compound	space group	case	functional	remark	result
η2-CuAl	C2/m	(100) top surface, current along [010], single crystal with fully diffuse surfaces	r²SCAN + a Boltzmann size-effect model	not checked against measurements; its bulk resistivity comes from a calculation that missed its lab check	295 K resistivity of a square nanowire, 5 nm × 5 nm cross-section 25.6 μΩ·cm; 295 K resistivity of a square nanowire, 10 nm × 10 nm cross-section 14.8 μΩ·cm; 295 K resistivity of a square nanowire, 20 nm × 20 nm cross-section 9.26 μΩ·cm
interstitial Zn atom in amorphous hydrogenated silicon carbonitride, a-SiCN:H, containing 39 at.% H	-	charge q = 0, average of all cells	r²SCAN	the glass is a bond-switching model	Q_Bader(Zn) at the saddle point of the migration path 0.41 e; M_tot (migration transition state) 0 μ_B; first-neighbor distance of Zn at the saddle point for migration 1.74 angstrom; elastic strain energy of the glass network at the migration transition state 2.35 eV
Si(001)/SiO₂ system	-	Si dangling bond (backed by three Si, a model of the Pb1 centre) near the interface, 0.6 Å into the Si from interface 2, total charge 0, reaction: Si-H + H2O → Si-OH + H2	HSE06	one path at one site in one model; the products have a lower arrangement; not checked against measurements	activation energy of the reverse reaction 1.54 eV; reaction energy, ΔE -0.05 eV
monoclinic HfO₂	-	H at an interstitial site (Hᵢ), q = -1	HSE06	-	H–Hf distance (3rd nearest Hf atom) 2.45 angstrom; H–Hf bond-stretching force constant k (3rd closest Hf atom) -1.5 eV/Å²
In-Ga-Zn oxide (amorphous, 4:2:3 metal atomic ratio)	-	O atom (bonded to 2 In and 2 Zn; 3.73 Å from the defect) at interstitial H (charge +1; as a hydroxyl; nearest metals Zn at 2.3 Å, In at 2.6 Å, In at 2.6 Å, Zn at 2.6 Å and In at 3.0 Å)	r²SCAN	not checked against measurements; a learned potential made the glass; the structure isn't a minimum in HSE06; includes a lasting rearrangement of the glass; without the cell's charged background, about 0.2 eV higher per unit of positive charge; with the core hole its sign may differ	initial-state oxygen 1s core-electron binding energy minus its mean value in the film without defects 0.40 eV; initial-state O 1s core-level shift (CLS) from the same atom's binding energy in the pristine structure -0.18 eV
gas-phase reaction MgCp(hmds) → MgCp + hmds	-	hmds: bis(trimethylsilyl)amido	a collision-limit estimate on ωB97M-V//PBE0-D3(BJ)	not checked against measurements	upper limit of log10 k∞ (k∞ in s⁻¹) at 200 °C -25.7; upper limit of log10 k∞ (k∞ in s⁻¹) at 300 °C -17.8; upper limit of log10 k∞ (k∞ in s⁻¹) at 400 °C -12.3
gas-phase dissociative ionization e⁻ + SiF2(NMe2) → SiF(NMe2)⁺ + F + 2 e⁻	-	-	PBE0-D3(BJ)//ωB97X-D3(BJ)	not checked against measurements	0 K thermochemical limit for the reaction 13.23 eV
Mn-doped, O-deficient tetragonal HfO₂ (P42/nmc) with Mn on 9.38% of cation sites and compensating vacancies on 4.69% of O sites	-	zero pressure, one Hf₂₉Mn₃O₆₁ SQS	r²SCAN+rVV10	not checked against measurements; the tetragonal cell is distorted, and is tetragonal only on average	shortest axis of the pseudocubic unit cell 5.070 angstrom; intermediate-length cell edge in the pseudocubic setting 5.077 angstrom; largest of the three pseudocubic cell lengths 5.078 angstrom
α-cristobalite SiO2(101) with 4.9 single silanols per nm²	-	etch step (*NH)(*O)2SiF + HF(g) + H2O(g) → (*O)2SiF2···*NH2 + H2O(g) (HF adding across the Si-N back bond, with H2O as the proton's relay; NH in place of one of the site's O neighbours), 1.63 nm² cell	RPBE//r²SCAN+rVV10	not checked against measurements	combined adsorption energy of the two reactant molecules before reaction (negative = exothermic) -0.52 eV; ΔEr from isolated reactants to desorbed products 0.01 eV; energy of the adsorbed product state with respect to the separated reactants -0.11 eV; E_des of the gaseous product 0.12 eV
bare NiSi(010) surface, indexed in Pnma with b as the shortest axis	-	reaction aniline → NHPh* + H* (by N-H scission), in-plane cell area 1.13 nm², pressure of the gas 10 Pa	transition-state theory on rev-vdW-DF2//r²SCAN+rVV10	this method missed its lab check on sticking probabilities; the slab has a lower form	Arrhenius activation energy of the surface reaction starting from the adsorbed state at 250 °C 0.75 eV; log k (base 10, k in s⁻¹) for the surface reaction from the adsorbed state at 250 °C 5.8; lg(k_rev/s⁻¹), T = 250 °C 12.4; log10 of the reaction probability per impingement at T = 250 °C 0.0
the first transition state in the aqueous cleavage of the Si-Si bond of SiH(OSiH3)2-SiH3 (a cluster model of silicon's native oxide) by OH⁻	-	3 further explicit waters, etchant at 1 mol/L, associative path; at this point: Si-O forms and H transfer	B3LYP-D4/C-PCM	-	d(Si–Si) for the bond to the leaving group 2.338 angstrom; abs(ν_imag) 692 cm-1; forming Si–O bond distance 2.621 angstrom; angle between the incoming and leaving groups at the reaction center 74 degrees
(100)-oriented Si₀.₅Ge₀.₅ in the 2×1 dimer reconstruction with one chemisorbed H at every dimer atom	-	O atom (in C3H7O2; bonded to C, and to Si of the surface) of reacted EtCOOH (turned into C3H7O2 (with H from the slab, on Si)), coverage 0.82 × 10¹⁴ cm⁻²	PBEsol ΔSCF on r²SCAN+rVV10 geometries	one random arrangement of the alloy; other products may be lower	O 1s core-level binding energy (CLBE, from the surface's pre-adsorption vacuum level, aligned to one measured peak) 536.45 eV